* amorphous InGaZnO4 (cooled at 270 K/ps), O atom (neighbours Ga at 1.89 Å (which has 4 O), Ga at 1.97 Å (4 O), In at 2.16 Å (4 O); 2.27 Å from the defect) at an O vacancy (charge +2; the missing O was bonded to 2 In and 1 Ga; nearest metals Ga at 2.1 Å, In at 2.4 Å, In at 2.8 Å, Ga at 3.5 Å and In at 3.8 Å): HSE06 ΔSCF on r2SCAN geometries (remark: not checked against measurements; a learned potential made the glass; includes a lasting rearrangement of the glass; without the cell's charged background, about 0.2 eV higher per unit of positive charge) core-level O 1s binding-energy shift (relative to its element's mean in the defect-free film) 1.16 eV